Computed values

Ag3BiO3 (space group I41), N on O's site, site 8b at 0.04 0.91 0.66 | hybrid DFT (HSE06) (remark: further charges may be stable) | E(-/0) - E_VBM 0.94 eV | E_CBM - E(-/0) 1.68 eV
TbBi2O4Br (space group P4/mmm), point defect Vac_Tb | r2SCAN with HSE06 band edges (remark: further charges may be stable) | ZPL (e⁻ capture at q = -2) 1.34 eV | Franck–Condon shift for electron capture at charge -2 0.98 eV | mean energy of the phonons coupled to electron capture by a center of charge -2 38 meV | S (Huang–Rhys, lower bound) for e⁻ capture at q = -2 25.8 | classical CC-diagram barrier to nonradiative electron trapping by a defect of charge -2 0.03 eV
La2MgRuO6 (space group R-3), (10-11) surface, ending in O over LaO, O and Ru, from the bulk band edges | DFT (r2SCAN) | E_vac − E_CBM 3.14 eV
Cu2HgSnSeS3 (space group Cm), point defect Co_Sn, in the growth that favours it most | r2SCAN with HSE06 band edges | defect formation energy at mid-gap 0.99 eV
(2 1 1)-oriented CuAl2-type Zr2Fe surface, top layer Fe, then Zr | DFT (r2SCAN) | surface formation energy 1.72 J/m²
(0 0 1)-oriented monoclinic BaMo2TeO9 surface, top layer O, then Te | DFT (r2SCAN) | theoretical surface bandgap Eg 3.04 eV
bixbyite Y2O3, N_O–Hf_Y pair | hybrid DFT (HSE06) (remark: shallow levels aren't counted) | lower limit of the stable charge-state range -1 e
(0001)-oriented Li3In2 surface (space group R-3m), top layer half a plane of Li, then Li and In | DFT (r2SCAN) | work function Φ 2.99 eV
Ba(BF4)(PF6) (space group P-62m), (11-20) facet, top layer 4 F, then 2 F, FP2 and 2 F, from the bulk band edges | hybrid DFT (HSE06) | E_vac − E_CBM 1.98 eV
MnIrCl6 (space group C2) | r2SCAN+U+rVV10 | atomic volume 22.9 Å3/atom
Ba3CaPt2 (space group C2/m) | r2SCAN+rVV10 | exfoliation energy 33.6 meV/Å^2 | exfoliation energy 193 meV per atom | monolayer density of states at the Fermi level 0.86 per eV per atom | work function of the layer 2.61 eV | monolayer total magnetic moment 0.65 μB per formula unit
ferroelectric orthorhombic HfO2, La_Hf–Al_Hf pair | PBE0 (remark: the host may rearrange around Al_Hf–La_Hf(+1); the host may rearrange around La_Hf(+1)) | binding energy ((Al_Hf-La_Hf)⁺ from Al_Hf⁰ + La_Hf⁺, > 0 is attractive) 1.44 eV
Ni2NbAl (space group Fm-3m), (111) surface, ending in half a plane of Al over Ni | DFT (r2SCAN) | mean in-plane tensile surface stress 1.7 N/m
(0 1 0)-oriented Co5Ga3 surface (space group Cmmm), top layer Co2Ga2, then Co3Ga | DFT (r2SCAN) | work function Φ 4.58 eV
CaGeO3 wollastonite (space group P-1), Sb on Ge's site, site 2i at 0.23 0.11 0.32 | hybrid DFT (HSE06) | E(0/+) - E_VBM 3.26 eV | E_CBM - E(0/+) 2.23 eV | E(-/0) - E_VBM 3.46 eV | E_CBM - E(-/0) 2.03 eV
Ba4Hf3O10 (space group I4/mmm), point defect Cl_O, site 4e at 0 0 0.21, in the growth that favours it most | r2SCAN with HSE06 band edges | defect formation energy at mid-gap 0.19 eV